DFT results

tantalum disilicide (TaSi2) (P6222), magnesium substituting for tantalum, Δμi ≤ 0 and vacancy E_f ≥ 0 as the only bounds on the rich limits, no limits from other compounds; r²SCAN (remark: not checked against measurements); E_sol(Mg), Ta-rich, μ_Mg = E_bulk(Mg) 2.79 eV; E_sol(Mg), Si-rich, μ_Mg = E_bulk(Mg) 1.41 eV